First-principles data

Within DFT-LDA, V_N^{0} (site 3 of 4) in ordered Sc0.5Al0.5N (space group P2/m) (24-atom host supercell, chemical potentials taken from the elemental phases) (remark: doubtful: it includes the strain energy of another functional's geometry) is found to have an E_f of 4.18 eV. V_Te^{0} (site 1 of 2) in a sheet of Ta2Te2Se (30-atom host supercell, chemical potentials taken from the elemental phases) was studied in MACE-MPA-0 (machine-learned potential), where its E_f equals 2.60 eV. V_Si^{0} in tugtupite (Na4BeAlSi4O12Cl) (46-atom host supercell, chemical potentials taken from the elemental phases) was studied in DFT (PBEsol), where its E_f equals 15.82 eV. A neutral Y vacancy in Y2Co17 (space group R-3m) (38-atom cell, Co-rich) was studied in SevenNet-0 (machine-learned potential), where its E_f equals 2.97 eV. Within MACE-MPA-0 (machine-learned potential), V_C^{0} (site 1 of 2) in Zr8C3N2 (space group C2/m) (26-atom host supercell, chemical potentials taken from the elemental phases) is found to have an E_f of 1.98 eV. Li_i^{0} in LiLa2FeO6 (space group R-3) (40-atom host supercell, chemical potentials taken from the elemental phases) was studied in DFT (PBEsol) (remark: not the ground state), where its E_f equals -0.29 eV. V_Ga^{0} (12-fold site) in Sc3IrGa5 (space group P31m) (27-atom host supercell, chemical potentials taken from the elemental phases) was studied in r2SCAN+SOC (remark: doubtful: it includes the strain energy of another functional's geometry), where its E_f equals 2.61 eV. Cu_Y^{0} (14-fold site) in Y6CuBi2 (space group P31m) (27-atom host supercell, chemical potentials taken from the elemental phases) was studied in PET-OMat-S (machine-learned potential), where its E_f equals 0.70 eV. Within r2SCAN+SOC, a neutral Ge vacancy (site 2 of 7) in Ge7SiC4 (space group P3m1) (36-atom cell, from the pure elements) (remark: doubtful: it includes the strain energy of another functional's geometry) is found to have an E_f of -1.67 eV. A neutral Mg-on-Sn antisite (site 1 of 2) in CsRbMgSn (space group Amm2) (32-atom cell, from the pure elements) was studied in SevenNet-0 (machine-learned potential), where its E_f equals 1.46 eV. Within DFT (PBEsol), V_Si^{0} (site 2 of 3) in PtCo7Si3Ge (space group Pm) (24-atom host supercell, chemical potentials taken from the elemental phases) is found to have an E_f of 3.49 eV. Within r2SCAN+SOC, a neutral N interstitial in Zr4InGeN2 (space group P-6m2) (32-atom cell, from the pure elements) is found to have an E_f of 0.17 eV.